Simulation summary

We ran r2SCAN+rVV10//rev-vdW-DF2 on the reaction Ru(CH2CHCHCH2)(PhEt)* + O* → Ru(cyclo[C(CHCH3)CHCHCHCHCH])(CH2CHCHCH2)* + OH* on Ru(0001) (PhEt: ethylbenzene) (remark: the same calculation in rev-vdW-DF2 missed its lab check; the barrier may be too low, as DFT didn't follow the whole path) and found that its activation energy Ea (reference: reactants adsorbed separately) is 1.73 eV. We ran RPBE on substitutional Mg at the Al site of the Σ5 (310)[001] symmetric tilt grain boundary in CsCl-type RuAl (Γ = 1/0.84 atoms/nm²) (remark: not checked against measurements) and found that its Rice-Wang embrittlement energy per solute atom, signed negative for embrittlers and positive for cohesion enhancers, solute not redistributed after cleavage is -0.20 eV. We ran r2SCAN+rVV10 on perovskite SrTiO₃ with 1 Sr replaced by Mg in a supercell of 4 formula units (stress-free, space group Pm) (remark: not checked against measurements) and found that its ECN of Sr is 9.6, its maximum atomic displacement of Sr relative to its ideal position is 0.29 Å, its mean Ti–X distance (X = bonded atom) is 1.926 Å, its minimum Ti bond distance d_min is 1.789 Å, its ECN of Ti is 5.2 and its maximum atomic displacement of Ti relative to its ideal position is 0.27 Å. We ran DFT (PBEsol) on wurtzite GaN with 4.17% Y on the cation sublattice (zero pressure, one Ga₄₆Y₂N₄₈ SQS) (remark: not checked against measurements) and found that its low-frequency dielectric constant for E ⊥ c, clamped cell is 10.42 and its ε∥(0) for E ∥ c at fixed strain is 11.62. When the phosphorus–phosphorus complex (P(Si)–P(Si)) in beta-trisilicon tetranitride (charge +1, spin 1/2, about C1 symmetry, nucleus: Si with 4 N at 1.73 to 1.76 Å, 2.94 Å from the atom with the most spin) is calculated with DD-PBE0 on HSE06 geometries (remark: this charge is never the stable one), the Voronoi atomic spin population ρ is 0.004 electrons. We ran rev-vdW-DF2 on r2SCAN+rVV10 geometries on the reaction Si-C + H2O → Si-OH + H-C of one molecule with one Si-C bond in H-free amorphous silicon oxycarbide with 9 at.% C (Si₄₂C₁₀O₆₄ model) (attack at Si with 2 O and 2 C nearest neighbors, breaking a typical 1.87 Å bond to C, which has 4 Si neighbors and bond angles of 101°, 105° and 127° with that bond) (remark: barely checked against measurements; the glass is a bond-switching model; probably about 0.2 eV too low, to judge by coupled cluster on molecules) and found that its relative TS energy ΔETS (w.r.t. the gas-phase reactant and guest-free glass) is 2.27 eV and its E_act with respect to the molecule's most favorable state next to the bond is 2.10 eV. When a stack of α-In2Se3 (fourfold side down), α-In2Se3 (fourfold side up) and α-In2Se3 (fourfold side down) (bottom to top) in AbBcA CaBbC AbBcA stacking (stacking written from the bottom layer up, anion sites capitalized) is calculated with HSE06 on r2SCAN+rVV10 geometries (remark: not checked against measurements), the calculated electronic band gap is 1.19 eV. When the gas-phase dissociative electron attachment e⁻ + GaMe3(OMe2) → GaMe2(OMe2) + CH3⁻ is calculated with B2GP-PLYP-D3(BJ)//ωB97X-D3(BJ) (remark: not checked against measurements), the thermodynamic energy threshold E_thr at 0 K is 3.34 eV. When the reaction CCO* → C2* + O* on Cu(111) is calculated with r2SCAN+rVV10//rev-vdW-DF2 (remark: not checked against measurements), the reaction energy with each species adsorbed separately is 1.17 eV. When scission of surface-bound Al(C₂H₅)I₂ into surface-bound AlI₂ and C₂H₅ on the Al termination of θ-CuAl₂(001) is calculated with RPBE//rev-vdW-DF2 (remark: this method puts whole depositions too far uphill), the reaction energy with each species adsorbed separately is 0.13 eV. We ran hybrid DFT (HSE06) on C on Si's site near the interface of nitrided SiO2 on the polar faces of 4H-SiC (5.8 Å into the 4H-SiC from interface 1, the Si face, (0001), of 4H-SiC against nitrided SiO2, at a site bonded to 4 C) (remark: one site in one model; one charge is only metastable; this method missed its lab check) and found that its +2/+1 trap level above the valence band edge of 4H-SiC is -0.37 eV, its +2/+1 transition level below the CBM of 4H-SiC is 3.50 eV, its thermodynamic transition level ε(+2/+1) relative to the valence band maximum of amorphous SiO₂ is 2.12 eV, its conduction band minimum of amorphous SiO₂ minus the (+2/+1) charge transition level is 5.35 eV, its +1/0 trap level above the valence band edge of 4H-SiC is -0.11 eV and its +1/0 transition level below the CBM of 4H-SiC is 3.24 eV. We ran RPA@PBEsol//r2SCAN+rVV10 on SiH3(NMe2) adsorbed on bare W(110) (molecular adsorption, coverage 0.88 nm⁻²) (remark: not checked against measurements; the RPA's k-mesh may be too coarse) and found that its adsorption energy (negative if bound) is -3.18 eV. When gaseous NHCl (name: chlorohydridonitrogen) is calculated with ωB97X-D3(BJ), the Hirshfeld partial charge on nitrogen is -0.16 e, the Hirshfeld partial charge on hydrogen is 0.13 e, the Hirshfeld partial charge on chlorine is 0.04 e, the Hirshfeld Nα − Nβ for the N atom is 0.75, the Hirshfeld Nα − Nβ for the H atom is 0.03 and the Hirshfeld Nα − Nβ for the Cl atom is 0.22. When ZnEt2 adsorbed on bare In0.5Ga0.5As(110) (molecular adsorption, coverage 0.51 nm⁻²) is calculated with r2SCAN+rVV10 (remark: the alloy is an ordered stand-in), the surface distortion energy is 0.67 eV, the adsorbate strain energy (distortion/interaction analysis) is 2.32 eV, the interaction energy of the deformed adsorbate and surface is -4.17 eV and the non-local dispersion part of the adsorption energy is -0.46 eV. When Sc on Ga's site next to interstitial H in wurtzite GaN (P63mc) (charge -1, Cs symmetry, local vibrational mode: the 2nd highest of 4) is calculated with DFT (r2SCAN), the deuterium isotopic shift Δν in the harmonic approximation (D substituted for the defect H) is -376.0 cm⁻¹ and the harmonic frequency ratio r = ω(H)/ω(D) for deuterium substitution of the defect's hydrogen is 1.377. We ran PBEsol ΔSCF on r2SCAN+rVV10 geometries on a surface Zr atom (bonded to 6 O, and to F of the adsorbate; 1.3 Å below the adsorbate-free surface's top heavy atom) beside reacted HF (split into F (on Zr) and H (on O)) on bare monoclinic ZrO2(-111) (coverage 0.75 per nm²) (remark: its lab check passed, but had no case like this; its calibration, in a metal, may not carry over; other products may be lower; less sure for a transition metal in a compound) and found that its Zr 3d5/2 core ionization energy (relative to the vacuum level of the surface with no adsorbate, calibrated using one experimental peak) is 186.56 eV. When polar orthorhombic (Pca21) HfO2 with La on 3.12% of the cation sites and Nb on 3.12% of the cation sites (stress-free, one quasi-random Hf30LaNbO64 cell, single domain, axis 1 the long one and 3 along the polarization as counted from fluorite) is calculated with DFT (LDA) (remark: not checked against measurements), the elastic constant C11 is 409 GPa, the elastic constant C22 is 409 GPa, the elastic constant C33 is 385 GPa, the elastic constant C23 is 140 GPa, the elastic constant C13 is 130 GPa and the elastic constant C12 is 168 GPa. We ran DFT (r2SCAN) on a single silicon atom adsorbed on the Pt-terminated (101) facet of I4/mmm-structured Pt₂Si (ideal surface with the energetically preferred termination) (remark: not checked against measurements; this ideal face wouldn't be stable in equilibrium) and found that its Vineyard prefactor for hopping across [010] is 3.4 THz and its absolute value of the imaginary vibrational frequency at the transition state, across [010] is 2.3 THz. We ran PBEsol + dilute-defect thermodynamics on Sc on Al's site in Al3Sc (Pm-3m) (remark: not checked against measurements) and found that its low-temperature effective formation energy at exact stoichiometry is 1.70 eV. When a carbon dopant on an oxygen site (C(O)) in corundum (aluminum(III) oxide) (charge 0, spin 1, about C2 symmetry, nucleus: Al with 5 O at 1.86 to 1.99 Å and 1 C at 1.94 Å, 1.94 Å from the atom with the most spin, mean of 2 alike) is calculated with DD-PBE0 on HSE06 geometries, the e²qQ/h of ²⁷Al is -10.5 MHz and the Voronoi atomic spin population ρ is 0.032 electrons. We ran ωB97M-V//r2SCAN+rVV10 on aniline adsorbed on Si(100)-(2×1), with one F on each dimer atom (coverage 0.85 per nm², intact) (remark: not checked against measurements) and found that its adsorption energy (negative if bound) is -0.57 eV. When the surface dissociation step NH₂* + * → NH* + H* on Al/Ni-terminated NiAl(110) is calculated with harmonic transition-state theory on rev-vdW-DF2 (remark: this method missed its lab check on barriers), the log10 of the forward rate constant in s⁻¹ at 200 °C is 4.6, the log10 of the forward rate constant in s⁻¹ at 300 °C is 6.1, the log10 of the forward rate constant in s⁻¹ at 400 °C is 7.1 and the log10 of the reverse rate constant in s⁻¹ at 300 °C, per site at unit coverages is 3.6. When one H₂O molecule on free-standing single-layer graphene with one N-substituted nanopore (six C atoms of one ring removed, 6 edge C → N) (dissociated and chemisorbed) is calculated with RPBE-D3(0) on r2SCAN+rVV10 geometries (remark: one such state, which may not be the lowest; the spin state depends on the k-mesh), the total m_spin is 0.00 Bohr magnetons. We ran ωB97M-V/SMD//B3LYP-D4 on the second intermediate along the pathway by which HF breaks the Si–O bond of Si(OSiH₃)₂(OH)-OSiH₃ (a cluster representing SiO₂) in water (3 further explicit waters, etchant at 1 mol/L, associative path; at this point: adduct) and found that its Wiberg bond index of the Si–O bond to the leaving group is 0.35, its central Si atomic charge (IAO) is 1.93 e, its leaving O atom charge (IAO) is -0.85 e and its Wiberg bond order (WBO) of the new silicon–fluorine bond is 0.53.